Simulation summary

## diamond cubic Si in Fd3̄m
LC-ωPBE results
calculated direct gap Eg,dir: 8.000 eV
median optical excitation energy: 9.476 eV
lab value: smallest direct gap 3.4 eV (300 K)

## Bi₃NbO₇ in C222₁
mBEEF results
calculated direct gap Eg,dir: 2.401 eV